[PBE] SmCrGe (space group Pnma, No. 62): lattice constant a = 7.232 Å, lattice constant b = 4.166 Å, lattice constant c = 8.392 Å
[PBEsol] MgZnNF (space group P-6m2, No. 187), under biaxial strain of -3% in the (0001) plane: lattice constant a = 3.405 Å, lattice constant c = 4.533 Å, density = 4.476 g/cm³, mean distance to the nearest neighbour = 1.966 Å, shortest distance from Zn to its first shell of neighbours = 1.966 Å, longest distance from Zn to its first shell of neighbours = 2.267 Å